{"compound": "W2B", "space_group": "I4/mcm", "system": "Se substituting for B, 1 in 8", "method": "r²SCAN", "density of electronic states g(E) within roughly 0.4 eV on either side of the Fermi level [states/eV per atom]": 0.524}
{"compound": "LaPd6Bi", "space_group": "P4/mmm", "system": "Li_Pd defect (next to 4 La and 8 Pd), 1 of 24 replaced", "method": "HSE", "density of electronic states g(E) within roughly 0.4 eV on either side of the Fermi level [states/eV per atom]": 0.295}
{"compound": "Sr2Au3CuGa4", "space_group": "C222", "system": "Hg_Ga defect (site 1 of 3), 1 of 12 replaced", "method": "HSE", "density of electronic states g(E) within roughly 0.4 eV on either side of the Fermi level [states/eV per atom]": 0.364}
{"compound": "Ni3Sn", "space_group": "I4/mmm", "system": "Pb_Sn defect, 1 of 8 replaced", "method": "HSE", "density of electronic states g(E) within roughly 0.4 eV on either side of the Fermi level [states/eV per atom]": 0.420}
{"compound": "AgCuIn4", "space_group": "Cccm", "system": "Ni_Cu defect, 1 of 6 replaced", "method": "r2SCAN+rVV10", "remark": "doubtful", "density of electronic states g(E) within roughly 0.4 eV on either side of the Fermi level [states/eV per atom]": 0.341}
{"compound": "BaIn6Al2", "space_group": "P4/mmm", "method": "HSE", "density of electronic states g(E) within roughly 0.4 eV on either side of the Fermi level [states/eV per atom]": 0.447}
{"compound": "TaMo", "space_group": "P4mm", "system": "N_i⁰ defect, 24-atom host supercell", "method": "HSE12s", "density of electronic states g(E) within roughly 0.4 eV on either side of the Fermi level [states/eV per atom]": 0.462}
{"compound": "Mg4Zn3", "space_group": "P6/mmm", "system": "Ag_Mg defect (14-fold site), 1 of 24 replaced", "method": "r2SCAN+D3(BJ)-ATM", "density of electronic states g(E) within roughly 0.4 eV on either side of the Fermi level [states/eV per atom]": 0.294}
{"compound": "Nb2V2C3", "space_group": "R3m", "system": "Ta substituting for Nb (6-fold site), 1 in 8", "method": "optB86b-vdW", "density of electronic states g(E) within roughly 0.4 eV on either side of the Fermi level [states/eV per atom]": 0.604}
{"compound": "CaY2ZrP4", "space_group": "P2/m", "system": "Nb_Zr defect, 1 of 4 replaced", "method": "optB88-vdW", "density of electronic states g(E) within roughly 0.4 eV on either side of the Fermi level [states/eV per atom]": 0.196}
{"compound": "Ta4Pt", "space_group": "I4/m", "system": "Ni_Pt defect, 1 of 5 replaced", "method": "HSE", "density of electronic states g(E) within roughly 0.4 eV on either side of the Fermi level [states/eV per atom]": 0.617}
{"compound": "Ca2N", "space_group": "R-3m", "system": "neutral N vacancy, 36-atom cell", "method": "r²SCAN", "density of electronic states g(E) within roughly 0.4 eV on either side of the Fermi level [states/eV per atom]": 0.319}
{"compound": "CoNi2Cu", "space_group": "P4/mmm", "method": "r²SCAN", "density of electronic states g(E) within roughly 0.4 eV on either side of the Fermi level [states/eV per atom]": 0.805, "DOS spin polarization near EF [%]": -63.79, "largest local spin magnetic moment μ_spin [μ_B]": 2.006}
{"compound": "Y2Cu6Al", "space_group": "P-3m1", "system": "Sc_Y defect, 1 of 6 replaced", "method": "r2SCAN+SOC", "density of electronic states g(E) within roughly 0.4 eV on either side of the Fermi level [states/eV per atom]": 0.470}
{"compound": "Mg8Ga", "space_group": "I4/mmm", "method": "GGA-PBEsol", "density of electronic states g(E) within roughly 0.4 eV on either side of the Fermi level [states/eV per atom]": 0.405}
{"compound": "α-Sn", "space_group": "Fd-3m", "system": "Be substituting for Sn, 1 in 32", "method": "r²SCAN", "density of electronic states g(E) within roughly 0.4 eV on either side of the Fermi level [states/eV per atom]": 0.253}